Computed values

Task: estimate the HSE06 result for monoclinic Ba<sub>2</sub>Zn<sub>3</sub>F<sub>10</sub> (No. 12).
Answer: calculated energy band gap 7.0 eV

Task: estimate the r²SCAN+U result for hexagonal Na<sub>5</sub>V<sub>3</sub>Cl<sub>12</sub> (No. 189).
Answer: average partial charge on sodium by Bader partitioning 0.90 e, average partial charge on vanadium by Bader partitioning 1.58 e and average partial charge on chlorine by Bader partitioning -0.77 e